Q: What does G0W0@ωB97X-D3(BJ)//ωB97X-D3(BJ) give for gaseous BMe2(NSi2H6) (name: (disilylamino)dimethylborane)?
A: The binding energy of occupied level 7 counted down from the HOMO, degenerate levels counted once is 13.3 eV, the binding energy of occupied level 8 counted down from the HOMO, degenerate levels counted once is 13.8 eV, the binding energy of occupied level 9 counted down from the HOMO, degenerate levels counted once is 14.3 eV, the binding energy of occupied level 10 counted down from the HOMO, degenerate levels counted once is 14.6 eV, the binding energy of occupied level 11 counted down from the HOMO, degenerate levels counted once is 15.0 eV and the binding energy of occupied level 12 counted down from the HOMO, degenerate levels counted once is 15.6 eV.

Task: estimate the G0W0@ωB97X-D3(BJ)//ωB97X-D3(BJ) result for gaseous ZrOF (name: fluorooxozirconium) (remark: not checked against measurements).
Answer: binding energy of occupied level 7 counted down from the HOMO, degenerate levels counted once 34.3 eV, binding energy of occupied level 8 counted down from the HOMO, degenerate levels counted once 38.1 eV and binding energy of occupied level 9 counted down from the HOMO, degenerate levels counted once 38.8 eV

Task: estimate the G0W0@ωB97X-D3(BJ)//ωB97X-D3(BJ) result for gaseous CuCp(NMe3) (name: (cyclopentadienyl)(trimethylamine)copper) (remark: not checked against measurements).
Answer: binding energy of occupied level 7 counted down from the HOMO, degenerate levels counted once 12.4 eV, binding energy of occupied level 8 counted down from the HOMO, degenerate levels counted once 12.7 eV, binding energy of occupied level 9 counted down from the HOMO, degenerate levels counted once 13.8 eV, binding energy of occupied level 10 counted down from the HOMO, degenerate levels counted once 14.1 eV, binding energy of occupied level 11 counted down from the HOMO, degenerate levels counted once 14.9 eV and binding energy of occupied level 12 counted down from the HOMO, degenerate levels counted once 16.4 eV

Q: What does G0W0@ωB97X-D3(BJ)//ωB97X-D3(BJ) give for gaseous MoI (name: molybdenum monoiodide) (remark: not checked against measurements)?
A: The binding energy of occupied level 7 counted down from the HOMO, degenerate levels counted once is 10.5 eV and the binding energy of occupied level 8 counted down from the HOMO, degenerate levels counted once is 19.8 eV.

Task: estimate the G0W0@ωB97X-D3(BJ)//ωB97X-D3(BJ) result for gaseous OsBr2 (name: osmium dibromide) (remark: not checked against measurements).
Answer: binding energy of occupied level 7 counted down from the HOMO, degenerate levels counted once 12.5 eV, binding energy of occupied level 8 counted down from the HOMO, degenerate levels counted once 13.5 eV, binding energy of occupied level 9 counted down from the HOMO, degenerate levels counted once 13.9 eV, binding energy of occupied level 10 counted down from the HOMO, degenerate levels counted once 14.5 eV, binding energy of occupied level 11 counted down from the HOMO, degenerate levels counted once 24.1 eV and binding energy of occupied level 12 counted down from the HOMO, degenerate levels counted once 24.6 eV

Task: estimate the G0W0@ωB97X-D3(BJ)//ωB97X-D3(BJ) result for gaseous GaMe(CF3) (name: methyl(trifluoromethyl)gallium) (remark: not checked against measurements).
Answer: binding energy of occupied level 7 counted down from the HOMO, degenerate levels counted once 14.6 eV, binding energy of occupied level 8 counted down from the HOMO, degenerate levels counted once 14.7 eV, binding energy of occupied level 9 counted down from the HOMO, degenerate levels counted once 14.7 eV, binding energy of occupied level 10 counted down from the HOMO, degenerate levels counted once 15.3 eV, binding energy of occupied level 11 counted down from the HOMO, degenerate levels counted once 16.3 eV and binding energy of occupied level 12 counted down from the HOMO, degenerate levels counted once 18.8 eV

Task: estimate the G0W0@ωB97X-D3(BJ)//ωB97X-D3(BJ) result for gaseous In(OH2) (name: aquaindium) (remark: not checked against measurements).
Answer: binding energy of occupied level 7 counted down from the HOMO, degenerate levels counted once 23.5 eV, binding energy of occupied level 8 counted down from the HOMO, degenerate levels counted once 23.7 eV and binding energy of occupied level 9 counted down from the HOMO, degenerate levels counted once 33.5 eV

Task: estimate the G0W0@ωB97X-D3(BJ)//ωB97X-D3(BJ) result for gaseous NiF(dmamp) (name: (1-dimethylamino-2-methyl-2-propoxo)fluoronickel) (remark: not checked against measurements).
Answer: binding energy of occupied level 7 counted down from the HOMO, degenerate levels counted once 10.5 eV, binding energy of occupied level 8 counted down from the HOMO, degenerate levels counted once 10.6 eV, binding energy of occupied level 9 counted down from the HOMO, degenerate levels counted once 10.8 eV, binding energy of occupied level 10 counted down from the HOMO, degenerate levels counted once 11.2 eV, binding energy of occupied level 11 counted down from the HOMO, degenerate levels counted once 11.7 eV and binding energy of occupied level 12 counted down from the HOMO, degenerate levels counted once 11.9 eV

Task: estimate the G0W0@ωB97X-D3(BJ)//ωB97X-D3(BJ) result for gaseous OsO2F2 (name: difluorodioxoosmium) (remark: not checked against measurements).
Answer: binding energy of occupied level 7 counted down from the HOMO, degenerate levels counted once 16.3 eV, binding energy of occupied level 8 counted down from the HOMO, degenerate levels counted once 17.1 eV, binding energy of occupied level 9 counted down from the HOMO, degenerate levels counted once 17.3 eV, binding energy of occupied level 10 counted down from the HOMO, degenerate levels counted once 17.7 eV, binding energy of occupied level 11 counted down from the HOMO, degenerate levels counted once 18.1 eV and binding energy of occupied level 12 counted down from the HOMO, degenerate levels counted once 30.8 eV

Q: What does G0W0@ωB97X-D3(BJ)//ωB97X-D3(BJ) give for gaseous TiCl4(py) (name: tetrachloro(pyridine)titanium) (remark: not checked against measurements)?
A: The binding energy of occupied level 7 counted down from the HOMO, degenerate levels counted once is 12.1 eV, the binding energy of occupied level 8 counted down from the HOMO, degenerate levels counted once is 12.2 eV, the binding energy of occupied level 9 counted down from the HOMO, degenerate levels counted once is 12.4 eV, the binding energy of occupied level 10 counted down from the HOMO, degenerate levels counted once is 12.7 eV, the binding energy of occupied level 11 counted down from the HOMO, degenerate levels counted once is 12.7 eV and the binding energy of occupied level 12 counted down from the HOMO, degenerate levels counted once is 13.4 eV.

Task: estimate the G0W0@ωB97X-D3(BJ)//ωB97X-D3(BJ) result for gaseous NbI3 (name: niobium triiodide) (remark: not checked against measurements).
Answer: binding energy of occupied level 7 counted down from the HOMO, degenerate levels counted once 10.7 eV, binding energy of occupied level 8 counted down from the HOMO, degenerate levels counted once 11.2 eV, binding energy of occupied level 9 counted down from the HOMO, degenerate levels counted once 11.4 eV, binding energy of occupied level 10 counted down from the HOMO, degenerate levels counted once 12.0 eV, binding energy of occupied level 11 counted down from the HOMO, degenerate levels counted once 12.1 eV and binding energy of occupied level 12 counted down from the HOMO, degenerate levels counted once 20.8 eV

Q: What does G0W0@ωB97X-D3(BJ)//ωB97X-D3(BJ) give for gaseous Ga(iPr)2 (name: diisopropylgallium) (remark: not checked against measurements)?
A: The binding energy of occupied level 7 counted down from the HOMO, degenerate levels counted once is 12.2 eV, the binding energy of occupied level 8 counted down from the HOMO, degenerate levels counted once is 13.6 eV, the binding energy of occupied level 9 counted down from the HOMO, degenerate levels counted once is 14.0 eV, the binding energy of occupied level 10 counted down from the HOMO, degenerate levels counted once is 14.7 eV, the binding energy of occupied level 11 counted down from the HOMO, degenerate levels counted once is 15.3 eV and the binding energy of occupied level 12 counted down from the HOMO, degenerate levels counted once is 18.7 eV.